r²SCAN predicts that Ti substituting for Nb (site 2 of 2) in LaYNb2O8 in C2 (1 in 4) has a calculated largest energy gap near the Fermi level of 3.830 eV and a calculated electronic gap between occupied and empty levels of 0.000 eV.
LAK predicts that a 2D form of rhombohedral chromic chloride (2 layers) has a net magnetic moment μ of 0.75 Bohr magnetons per atom.
LDA predicts that the (001) facet of orthorhombic ZrVP in Pnma, No. 62 (11.7 Å film) has an electron work function of 3.60 eV.
PBE gives hexagonal Tl<sub>3</sub>ClBr<sub>2</sub> in P-6m2, No. 187 (under -2.4% of biaxial strain in the (0001) plane (on the ordered crystal's own axes)) a calculated largest energy gap near the Fermi level of 2.123 eV and a calculated electronic gap between occupied and empty levels of 2.123 eV.
PBE+D3(BJ) gives a sheet of MoSTe in R3m (4 layers) a ⟨d<sub>NN</sub>⟩ of 2.516 Å, a thickness excluding van der Waals radii of 22.70 Å and an average interlayer distance d of 6.437 Å.
r²SCAN gives Br₆K₂W in Fm3̄m a density of 4.412 g/cm³, a ⟨d<sub>NN</sub>⟩ of 2.779 Å, a length of lattice vector a of 10.37 Å and an avg. NN distance (Br) of 2.525 Å.
PBE predicts that the point defect O<sub>N</sub> in tetragonal scandium(III) nitride in I4/mmm, No. 139 (under -1% of biaxial strain in the (001) plane, 1 in 16) has a DOS within ~0.4 eV of E<sub>F</sub> of 0.069 states/eV per atom.
PBEsol gives Zn substituting for B (site 4 of 6) in B2NP in Cm (8.33% Zn) a length of lattice vector a of 11.48 Å, a lattice constant b of 2.814 Å, a lattice constant c of 7.114 Å, a mean distance between the dopant and the closest atom of 1.936 Å and a change in average atomic volume of 10.07 %.
PBE gives the (010) facet of monoclinic Hf<sub>4</sub>CN<sub>3</sub> in C2/m, No. 12 (4.8 Å film) a surface energy per unit area of 3.10 J m⁻².
PBEsol predicts that monoclinic SnSi<sub>5</sub>Ge<sub>2</sub>C<sub>4</sub> in Pm, No. 6 has a DOS within ~0.4 eV of E<sub>F</sub> of 0.194 states/eV per atom.
PBE+D3 gives the point defect I<sub>Se</sub> (next to 1 Cu and 3 In) in rhombohedral copper indium selenide in R3m, No. 160 (12.5% I) a DOS within ~0.4 eV of E<sub>F</sub> of 0.277 states/eV per atom.
optB88-vdW predicts that a neutral Sb interstitial in Ge2SbAsTe5 in P3m1 (36-atom cell, from the pure elements) (remark: doubtful: it includes the strain energy of another functional's geometry) has a formation enthalpy of 2.30 eV.
PET-OMAD-S (machine-learned potential) gives the (010) facet of monoclinic GeSi<sub>2</sub>N<sub>4</sub> in P2<sub>1</sub>/m, No. 11 (7.4 Å film) a surface energy per unit area of 2.55 J m⁻².
MACE-MPA-0 (machine-learned potential) predicts that TiNiGe2 in Pmn21 has a minimum optical phonon frequency ω<sub>min</sub> at the Γ point (imaginary modes negative) of 49.98 cm^-1.
AM05 gives the (010) facet of orthorhombic Fe<sub>3</sub>CoPdNi in Amm2, No. 38 (7.3 Å film) a net magnetic moment μ of 1.83 Bohr magnetons per atom.
r²SCAN gives the (100) facet of tetragonal InGa<sub>4</sub>As<sub>5</sub> in I-4, No. 82 (4.6 Å film) (remark: doubtful: it includes the strain energy of another functional's geometry) a surface energy per unit area of 1.08 J m⁻².
revTPSS predicts that hexagonal ReRuB<sub>4</sub> in P-6m2, No. 187 has a DOS within ~0.4 eV of E<sub>F</sub> of 0.200 states/eV per atom.
PBEsol predicts that the (11-20) facet of delta-tungsten mononitride (7.2 Å film) has an electron work function of 4.65 eV. Experimentally, WN (phase not stated) has a work function of 5 eV.
r²SCAN gives the point defect Ge<sub>As</sub> in orthorhombic Ga<sub>4</sub>P<sub>2</sub>AsSb in Amm2, No. 38 (1 in 4) a calculated largest energy gap near the Fermi level of 0.515 eV and a calculated electronic gap between occupied and empty levels of 0.000 eV.
SevenNet-0 (machine-learned potential) gives the point defect Mn<sub>Fe</sub> in cubic V<sub>6</sub>FeNi in Pm-3, No. 200 (1 in 4) a substitution energy E<sub>sub</sub> of 0.03 eV.
PET-OMat-S (machine-learned potential) gives a neutral Ga-on-P antisite in Ga3P2Sb in I-4m2 (30-atom cell, from the pure elements) a formation enthalpy of 1.68 eV.
PBE predicts that a 2D form of monoclinic TaMoO<sub>4</sub> in Pm, No. 6 (1 layer) has an electron work function of 7.25 eV.
LDA gives the point defect As<sub>S</sub> (next to 3 Ta) in hexagonal TaMoS<sub>4</sub> in P-6m2, No. 187 (1 in 16) a DOS within ~0.4 eV of E<sub>F</sub> of 0.374 states/eV per atom.
MACE-MPA-0 (machine-learned potential) predicts that the (001) facet of tetragonal Fe<sub>2</sub>Co<sub>3</sub> in I4/mmm, No. 139 (7.1 Å film) has a surface energy per unit area of 2.50 J m⁻².
r²SCAN gives the (100) surface of LuZrSb in I4/mmm (4.3 Å film) a calculated E<sub>gap</sub> of 0.00 eV.
PET-OMat-S+D3(BJ) (machine-learned potential) predicts that orthorhombic MoSeTe in Pnma, No. 62 has a minimum optical phonon frequency ω<sub>min</sub> at the Γ point (imaginary modes negative) of 22.85 cm^-1.
RPBE predicts that the (001) facet of arsenopyrite-type RuSbS (11.5 Å film) has an electron work function of 4.53 eV.
PBE predicts that monoclinic Al<sub>3</sub>InO<sub>6</sub> in Cm, No. 8 has a reciprocal of the direction-averaged inverse hole effective mass of 3.089 m₀ and an energy of mixing ΔE<sub>mix</sub> (reference states: In<sub>2</sub>O<sub>3</sub> and Al<sub>2</sub>O<sub>3</sub>, both in space group C2/m) of 38.40 meV/atom.
HSE06@PBE predicts that the (11-20) facet of trigonal Mg<sub>2</sub>CdZnO<sub>4</sub> in P3m1, No. 156 (6.7 Å film) has an EA of 3.96 eV.
PBE predicts that monoclinic TiMo<sub>2</sub>IrO<sub>8</sub> in P2/m, No. 10 has an avg. distance from Mo to its 6 NNs of 2.010 Å.
revPBE gives orthorhombic Na<sub>2</sub>MnCl<sub>4</sub> in Pbam, No. 55 a calculated E<sub>gap</sub> of 2.15 eV.
revTPSS gives the (010) facet of M-yttrium orthotantalate (5.5 Å film) (remark: doubtful: it includes the strain energy of another functional's geometry) a surface energy per unit area of 1.42 J m⁻².